{"compound": "α-cristobalite SiO2(101) with 4.9 single silanols per nm²", "system": "loss peak (mostly the O-H stretch of hydrogen-bonded OH bonded to Si; the lower in wavenumber of 2 such) in the infrared difference spectrum (after less before, reacting groups only, field normal to the surface, 20 cm-1 line width) of the step Hf-O-H* + InMe3 → Hf-O-InMe2* + CH4 (earlier: HfCl4 binds at O-H and loses Cl as HCl, then H2O replaces the grafted group's Cl with OH, releasing HCl (three times)), 1.6 nm² cell", "method": "r²SCAN+rVV10", "remark": "such values missed their lab check in r2SCAN+rVV10; the product may have lower forms", "harmonic wavenumber [cm-1]": 3331}
{"compound": "β-Si₃N₄(0001) (NH₂: 6.0 nm⁻², NH: 6.0 nm⁻²)", "system": "band of the scissor of NH2 bonded to Si (6 modes per cell) at the reacting site before the step N-H* + HfBr4 → N-HfBr3* + HBr, 1.5 nm² cell", "method": "DFT-PBEsol", "remark": "such values missed their lab check in r2SCAN+rVV10", "intensity-weighted harmonic frequency ΣI_iω_i/ΣI_i [cm-1]": 1447}
{"compound": "Ru(0001), with a quarter layer of O in hcp hollows (2×2)", "system": "band of the Ru-O stretch of O bonded to Hf and three Ru (3 modes per cell) at the reacting site after the step Hf(NMe2)4 → Hf(NMe2)3* + NMe2*, 1.0 nm² cell", "method": "DFT-PBEsol", "remark": "such values missed their lab check in r2SCAN+rVV10; the product may have lower forms", "intensity-weighted harmonic frequency ΣI_iω_i/ΣI_i [cm-1]": 483}
{"compound": "otherwise H-covered Si(110)", "system": "gain peak (mostly the Si-H stretch of SiH bonded to Ge and two Si) in the infrared difference spectrum (after less before, reacting groups only, field normal to the surface, 20 cm-1 line width) of the step GeH4(g) → GeH3* + H* (at two bonded surface atoms (bare Ge and bare Ge)), 1.3 nm² cell", "method": "r²SCAN+rVV10", "remark": "the product may have lower forms", "harmonic wavenumber [cm-1]": 2150}
{"compound": "Mo(110) (clean)", "system": "band of the rock of CH3 bonded to O (2 modes per cell) at the reacting site before the step OMe* → H2C=O* + H* (earlier: OMe is adsorbed alone), 1.1 nm² cell", "method": "r²SCAN+rVV10", "remark": "such values missed their lab check in r2SCAN+rVV10", "intensity-weighted harmonic frequency ΣI_iω_i/ΣI_i [cm-1]": 1161, "harmonic frequency with H replaced by D [cm-1]": 903}